DFT results

We ran r2SCAN on Ba2NiIrZn6 (space group R-3m) and found that its nearest neighbours (Ni–Zn) is 2.35 Å, its nearest neighbours (Ir–Zn) is 2.46 Å and its nearest neighbours (Ba–Zn) is 3.36 Å.